r2SCAN ΔSCF on HSE06+D3(BJ) geometries predicts that a Hf atom (bonded to 4 O at 1.94 to 2.01 Å and 1 Se at 3.15 Å; 4.6 Å from the defect's centre; 1.4 Å into the amorphous HfO2 from the interface) at an O vacancy with added H (charge +3; 0.9 Å into the amorphous HfO2 from the interface) in a stack of amorphous HfO2 on monolayer WSe2 (remark: atoms' shifts narrowly missed their lab check; one small model of the interface; includes a wider rearrangement of the stack; an unsure alignment; atoms move off their sites; the passivant doesn't stay bonded at the defect; the frozen core made Hf's shifts 21% too large in test molecules) has a Hf 4f core-level shift relative to the same atom in the defect-free structure of 0.27 eV.

CCSD(T)//ωB97X-D3(BJ) gives the gas-phase dissociative ionization e⁻ + SiCpMe3 → SiCpMe2 + CH3⁺ + 2 e⁻ (remark: not checked against measurements) a 0 K thermochemical threshold energy of 13.73 eV.

optB88-vdW//rev-vdW-DF2 gives the reaction SiH3N(CH3)2* → N(CH3)2* + SiH3* on Ni-terminated δ-Ni2Si(100) (axes b < a < c) precovered with 5.7 CO per nm² (1.05 nm² cell) (remark: the same calculation in rev-vdW-DF2 missed its lab check on clean surfaces' barriers; the layer rearranges into a higher form than its reference, and a lower one may exist; only an estimate, as no saddle converged) an ETS relative to the gas-phase reactant of -0.73 eV and a change in apparent activation energy relative to the clean surface, both measured from the gas phase of 0.54 eV.

RPBE on rescaled r2SCAN geometries gives (100) cleavage with V replacing Ti atoms at the fracture plane in cubic TiN (titanium(III) nitride) in #225 (2.79 V per nm² or 1 per 4 primitive cells of the plane, neutral cell, cut between atomic planes 2.12 Å apart, with Ti and N outermost on both sides) (remark: not checked against measurements) a change in relaxed cleavage energy per vanadium atom (energy of segregation from the crystal to the cleaved surface, negative means embrittlement) of 0.13 eV, a relative change in relaxed cleavage energy compared with the pristine crystal of 2.7 % and a relaxed cleavage energy (sum over both faces) of 2.10 J m-2.

r2SCAN+rVV10 predicts that a single Mn adatom on Mo(110) under 3% of biaxial tension (remark: this method missed its lab check on metal adatoms) has an adsorption energy relative to the free atom (negative = bound) of -3.321 eV.

PBE0-D3(BJ) on r2SCAN+rVV10 geometries gives one triplet O2 molecule in glassy Nb₂O₅ (remark: not checked against measurements; a learned potential made the glass; the search can miss sites where the gas takes an electron or reacts; in some cells counted from a lower form of the glass) a median lowest-site insertion energy E_ins (5 cells, free-gas reference, negative = bound) of 0.02 eV.

r2SCAN+rVV10 gives a polar Pca2_1 Hf₀.₅Zr₀.₅O₂(001) slab between the Ta faces of two TaN(111) electrodes shorted together (10 cation planes thick, ordered alloy, rock-salt TaN strained to fit the film, abrupt single-domain model, polarization counted from cubic fluorite, planes counted from the interface that the polarization points away from) (remark: not checked against measurements; an electrode reconstructed) a DOS at the Fermi level in cation layer 1 of 0.25 per eV per cation, a DOS at the Fermi level in cation layer 2 of 0.013 per eV per cation, a DOS at the Fermi level in cation layer 3 of 0.0012 per eV per cation, a DOS at the Fermi level in cation layer 4 of 0.00012 per eV per cation, a DOS at the Fermi level in cation layer 5 of 9e-06 per eV per cation and a DOS at the Fermi level in cation layer 6 of 4.1e-06 per eV per cation.

r2SCAN gives a free-standing (010) slab, 3.09 nm thick, of orthorhombic TiSi₂ (titanium disilicide) in #70 (with a the shortest axis and c the longest, 45 atomic layers, both faces Si-terminated and cut 0.72 Å above the next Ti layer, 300 K, current along [100], by projection on atomic spheres) a proportion of conductance from surface states in the ballistic limit (weight within 5 Å of the surface exceeding 75%) of 4 %.

HSE06 gives an Ag interstitial defect in monoclinic hafnium(IV) oxide (charge +2, spin 1/2, about Ci symmetry) a net spin magnetization summed over all Ag sites of 0.41 electrons, a net spin magnetization summed over all Hf sites of -0.03 electrons and a net spin magnetization summed over all O sites of 0.62 electrons.

PBE0-D3(BJ)/SMD//B3LYP-D4 predicts that the combined attack of HF and H₃O⁺ on a GeH₂(SiH₃)-SiH₃ cluster representing SiGe with Ge–Si bond rupture in aqueous medium (3 further explicit waters, etchant at 1 mol/L, its parts already together, dissociative path) (remark: this method missed its lab check; no saddle was found, so a constrained structure stands in for it) has a ΔG(isolated reactants → TS2) at 25 °C (Ge-F formation and 2 H transfers in TS2) of 159.4 kJ mol⁻¹.

PBEsol predicts that Ce-substituted Zn₀.₆₇Mg₀.₃₃O in the rocksalt structure (cation-site occupancy: 2.08% Ce, 2.08% compensating vacancies) (stress-free, one quasi-random Zn30Mg16CeO48 cell) (remark: not checked against measurements) has a cell length a of 4.267 Å.

CCSD(T)//ωB97X-D3(BJ) predicts that the gas-phase ligand exchange MoCl4 + Al(C2H5)3 → Mo(C2H5)Cl3 + Al(C2H5)2Cl (remark: not checked against measurements) has a heat of reaction ΔH at 298 K of -84.3 kJ mol⁻¹.

HSE06 on r2SCAN geometries gives a Zn atom (neighbours O at 1.90, 1.95 and 1.98 Å; nearest metal Ga at 3.02 Å; 2.55 Å from the defect) at interstitial H (charge +1; as a hydroxyl; nearest metals Ga at 2.3 Å, Ga at 2.5 Å, Zn at 2.6 Å, Ga at 2.6 Å and Zn at 3.1 Å) in amorphous Ga-Zn mixed oxide with a molar Ga-to-Zn ratio of 5:1 (remark: such values missed their lab check; a learned potential made the glass) an electric quadrupole interaction constant C_Q(⁶⁷Zn) of 37.7 MHz and an EFG tensor asymmetry of 0.30.

r2SCAN on r2SCAN+rVV10 geometries predicts that a Ta atom (in C8H24N4Ta; bonded to 4 N, and to 2 O of the surface) of the adsorbed product of the step O-H* + Ta(NMe2)5 → O-Ta(NMe2)4* + HNMe2 on hydroxylated hexagonal La₂O₃(0001) (10.0 OH/nm²) (coverage 0.83 per nm²) (remark: one of several forms of this termination; the surface is metastable, as it has a lower form; the product may have lower forms) has a ground-state Bader charge of Ta of 2.70 e.

LAK on r2SCAN+rVV10 geometries predicts that γ-InSe:N (R3m) with 3.12% of Se replaced by N (5.3 × 10^20 cm^-3) (bulk layered crystal, periodic array of neutral dopants, site beside 3 In (in its layer's upper half, along z), at the undoped r2SCAN+rVV10 lattice, site symmetry 3m, no spin-orbit coupling) (remark: not checked against measurements; another form is close in energy, and other methods may prefer it; its carriers are neither clearly free nor bound; the valence band edge is ill-defined) has a dopant-induced shift ΔE of the lowest-lying sublevel of the minority-spin valence-band edge of -0.244 eV, a spectral weight of the lowest VBM-derived level (minority spin) of 43 %, a ΔE on doping, 2nd-lowest split VBM level (minority spin) of 0.309 eV and a minority-spin spectral weight of the second-lowest VBM sublevel of 52 %.

r2SCAN+rVV10 gives tin substituting for tungsten next to one hydrogen adatom in free-standing monolayer 2H-WSe₂ (remark: the same atoms are lower as another defect; a lower bound, as the guest's own compounds aren't counted; not checked against measurements) a charge-neutral defect formation energy, W-rich, with α-Sn and H₂ gas as the Sn and H references of 4.47 eV and a charge-neutral defect formation energy, Se-rich, with α-Sn and H₂ gas as the Sn and H references of 2.85 eV.

HSE06 (partly with r2SCAN force constants) + T-matrix predicts that a Fe interstitial defect in diamond cubic elemental silicon (neutral, 2 unpaired electrons) (remark: not checked against measurements; leaves out scattering by the defect's spin or reorientation; from a small supercell, whose images affect the defect strongly) has a lowest resonance frequency of phonon scattering from scattering phase shifts, sharp and broad resonances alike of 5.5 THz.

r2SCAN+rVV10 gives atomic Cl adsorbed on bare diamond(100), with symmetric dimers (2×1) (coverage 0.99 per nm²) a change in vacuum level on adsorption of 0.10 eV.

PBEsol ΔSCF on r2SCAN+rVV10 geometries gives an F atom (in F2HOTi; bonded to Ti; accepting an H bond from O; one of 2 alike) of the adsorbed product of the step O-TiF3* + H2O → O-TiF2(OH)* + HF (earlier: TiF4 binds at O-H and loses F as HF) on hydroxylated anatase TiO₂ (001) facet with 4.7 singly coordinated OH groups per nm² (coverage 0.78 per nm²) (remark: its lab check passed, but had no case like this; the real surface's full reconstruction is left out; the product may have lower forms) a F 1s BE (vs. E_vac of the adsorbate-free surface, one-point calibration to experiment) of 690.01 eV.

HSE06 on r2SCAN geometries gives a Zn atom (bonded to 4 O and 1 H; to 6 O without the defect; 1.92 Å from the defect) at an O vacancy holding one H (charge -1; as H on metal; the missing O was bonded to 1 In and 3 Zn; nearest metals Zn at 1.7 Å, Zn at 1.9 Å, In at 2.0 Å, Zn at 2.1 Å and Zn at 3.3 Å) in In-Ga-Zn oxide (amorphous, 3:1:2 metal atomic ratio) (remark: such values missed their lab check; a learned potential made the glass; it may ionize in a larger cell; metals trap two of the electrons, and in HSE06 such forms are almost never as stable as charge +1) an electric quadrupole interaction constant C_Q(⁶⁷Zn) of 24.2 MHz.

HSE06 ΔSCF on r2SCAN+rVV10 geometries predicts that a C atom (in C2H6GaO3; bonded to 3 H and Ga) of the adsorbed product of the step O-GaMe2* + O3 → O-GaMe(OOOMe)* (earlier: GaMe3 binds at O-H and loses Me as CH4) on α-cristobalite SiO2(101) with 4.9 single silanols per nm² (coverage 0.61 per nm²) (remark: its lab check passed, but had no case like this; the product may have lower forms) has a C 1s BE (vs. E_vac of the adsorbate-free surface, one-point calibration to experiment) of 289.85 eV.

r2SCAN+rVV10//rev-vdW-DF2 predicts that Si3H8 adsorbed on Si-terminated NiSi2(111) precovered with 15.6 Ni per nm² (1.15 nm² cell) (remark: the same calculation in rev-vdW-DF2 missed its lab check on clean surfaces; an adsorbate has partly split; it may split as it lands; it binds differently on the clean surface) has a shift in adsorption energy vs. the clean surface (positive if weaker) of -3.40 eV.

r2SCAN gives an N dangling bond (backed by two Si) near the interface of Si3N4 on Si(001) (1.6 Å into the amorphous Si3N4 from interface 2, total charge -1, reaction: N-H → bare N + H in a nearby bond) (remark: one path at one site in one model; the bonds that change differ from those named; not checked against measurements) an energy of the transition state relative to the neutral passivated site alone and an electron at the conduction edge of Si of 2.84 eV.

PBEsol gives a lone cobalt atom on copper (111) carrying 25% of a monolayer of iodine (remark: the same calculation in r2SCAN+rVV10 missed its lab check on metal adatoms; the added element's arrangement is assumed) an adsorption energy relative to the free atom (negative = bound) of -4.274 eV.